Calculated properties

| compound | functional | V/N [Å3/atom] |
|---|---|---|
| L11 CuPt | MEAM (force field) | 14 |